DFT results

With RPBE, we obtain for Ta2S5 (Cmmm) a density of states within about 0.2 eV of the Fermi energy of 0.503 states/eV per atom.
Calculations on HfPt5 (F-43m) (at 10 GPa) with DFT (LDA) yield a density of states within about 0.2 eV of the Fermi energy of 0.529 states/eV per atom.
With LDA (VWN), we obtain for PdAs2 (I4/mmm) (+1.2% biaxial strain in the (001) plane) a density of states within about 0.2 eV of the Fermi energy of 0.409 states/eV per atom and an average Fermi velocity of 7.936 10⁵ m/s.
Calculations on HfZrTi2N4 (Pmmm) (+0.8% biaxial strain in the (010) plane) with DFT-r2SCAN yield a density of states within about 0.2 eV of the Fermi energy of 0.411 states/eV per atom, an energy difference ΔE with respect to the unstrained lattice of 2.603 meV/atom and an average in-plane normal stress (+ tensile, − compressive) of 4.678 GPa.
With DFT-PBE, we obtain for Mn3Fe3Pb2 (P-6m2) a density of states within about 0.2 eV of the Fermi energy of 0.761 states/eV per atom, a spin polarization near the Fermi level of 22.70 % and a largest atomic spin magnetic moment of 1.985 μ_B.
Calculations on Ge3Sn (C2/m) with DFT-PBEsol yield a density of states within about 0.2 eV of the Fermi energy of 0.101 states/eV per atom.
Calculations on Hf6BSnSi (P-6) with DFT-r2SCAN yield a density of states within about 0.2 eV of the Fermi energy of 0.426 states/eV per atom.
Calculations on WMoSe6 (P4/mmm) with revPBE (remark: doubtful) yield a density of states within about 0.2 eV of the Fermi energy of 0.761 states/eV per atom.
With LDA+SOC, we obtain for SbGa2P2As (Imm2) a density of states within about 0.2 eV of the Fermi energy of 0.173 states/eV per atom.
With DFT-PBEsol, we obtain for LaCu3Pt2 (P6/mmm) (+1.6% uniaxial strain along [1-100]) a density of states within about 0.2 eV of the Fermi energy of 0.279 states/eV per atom, an energy difference ΔE with respect to the unstrained lattice of 1.731 meV/atom and an applied uniaxial stress (σ > 0 for tension) of 2.219 GPa.
Calculations on TiVGe2 (Pmm2) (+2.25% shear strain between [001] and [010]) with DFT-r2SCAN yield a density of states within about 0.2 eV of the Fermi energy of 0.608 states/eV per atom and an average Fermi velocity of 4.371 10⁵ m/s.
With DFT-PBEsol, we obtain for lithium nickel oxide (C2/m) (+4.5% biaxial strain in the (100) plane) (remark: doubtful) a density of states within about 0.2 eV of the Fermi energy of 0.589 states/eV per atom and an energy difference ΔE with respect to the unstrained lattice of 20.46 meV/atom.
Calculations on HfTiWC (P-6m2) with PW91 yield a density of states within about 0.2 eV of the Fermi energy of 0.985 states/eV per atom.
Calculations on Hf3CrN4 (Pm-3m) with DFT (LDA) yield a density of states within about 0.2 eV of the Fermi energy of 0.346 states/eV per atom, a spin polarization near the Fermi level of 5.03 % and a largest atomic spin magnetic moment of 2.475 μ_B.
With DFT (LDA), we obtain for Sn2SSeTe2 (P3m1) a density of states within about 0.2 eV of the Fermi energy of 0.564 states/eV per atom.
With DFT-PBEsol, we obtain for TiNb2N3 (P-3m1) (on the lattice of HfNb2N3) a density of states within about 0.2 eV of the Fermi energy of 0.483 states/eV per atom.
With LAK, we obtain for SnSiC2 (Pmm2) a density of states within about 0.2 eV of the Fermi energy of 0.297 states/eV per atom and an average Fermi velocity of 7.023 10⁵ m/s.
With vdW-DF, we obtain for HfMoPt8 (P-1) (+2.4% uniaxial strain along [001], other dimensions held) a density of states within about 0.2 eV of the Fermi energy of 1.101 states/eV per atom, an energy difference ΔE with respect to the unstrained lattice of 9.015 meV/atom and an applied uniaxial stress (σ > 0 for tension) of 7.035 GPa.
With DFT-PBEsol, we obtain for CuAu-I-type PtMn (at 10 GPa, started as Cmmm) a density of states within about 0.2 eV of the Fermi energy of 0.851 states/eV per atom, a spin polarization near the Fermi level of 11.30 % and a largest atomic spin magnetic moment of 3.413 μ_B. When PtMn (tetragonal, P4/mmm) at ambient pressure is measured, the ordered moment is 4.3 μB (for Mn, 290 K).
Calculations on Si3CGe2 (P3m1) (at 2 GPa) with DFT (LDA) yield a density of states within about 0.2 eV of the Fermi energy of 0.142 states/eV per atom.
With r²SCAN+rVV10, we obtain for K2AgTiF6 (Fm-3m) (remark: doubtful: the average over energy may be far from the value at the Fermi level itself, and can even change the other way) a density of states within about 0.2 eV of the Fermi energy of 1.017 states/eV per atom.
With MS2, we obtain for Ca2BiNbO6 (P4/mmm) a density of states within about 0.2 eV of the Fermi energy of 0.142 states/eV per atom.
With WC, we obtain for Pb2SiC (Cm) a density of states within about 0.2 eV of the Fermi energy of 0.376 states/eV per atom.
Calculations on ZrTiVN3 (P3m1) with DFT-PBEsol yield a density of states within about 0.2 eV of the Fermi energy of 0.493 states/eV per atom.
With DFT-PBEsol, we obtain for TaSiC2 (Pmm2) a density of states within about 0.2 eV of the Fermi energy of 0.361 states/eV per atom and an average Fermi velocity of 3.790 10⁵ m/s.
With rev-vdW-DF2, we obtain for 1T-tantalum diselenide (-2.25% biaxial strain in the (0001) plane, other dimensions held) a density of states within about 0.2 eV of the Fermi energy of 0.478 states/eV per atom, an average Fermi velocity of 5.821 10⁵ m/s, an energy difference ΔE with respect to the unstrained lattice of 11.29 meV/atom and an average in-plane normal stress (+ tensile, − compressive) of -3.873 GPa.
Calculations on TaNb2P3 (Immm) with DFT-PBE yield a density of states within about 0.2 eV of the Fermi energy of 0.680 states/eV per atom.
With DFT-r2SCAN, we obtain for Zr2TiN3 (P-3m1) a density of states within about 0.2 eV of the Fermi energy of 0.342 states/eV per atom.
With rev-vdW-DF2, we obtain for Cu2AuIn2 (P3m1) (on the lattice of Ni2AuIn2) a density of states within about 0.2 eV of the Fermi energy of 0.241 states/eV per atom.
Calculations on ScHfCu2 (P4/mmm) (+1% uniaxial strain along [100]) with AM05 yield a density of states within about 0.2 eV of the Fermi energy of 1.117 states/eV per atom.
With DFT-r2SCAN, we obtain for TiReSi (P-62m) (+2% uniaxial strain along [0001]) a density of states within about 0.2 eV of the Fermi energy of 0.233 states/eV per atom, an energy difference ΔE with respect to the unstrained lattice of 4.902 meV/atom and an applied uniaxial stress (σ > 0 for tension) of 5.406 GPa.
Calculations on Cu3Mg2CdSb4 (P-42m) (at 8 GPa) with DFT-PBEsol yield a density of states within about 0.2 eV of the Fermi energy of 0.332 states/eV per atom.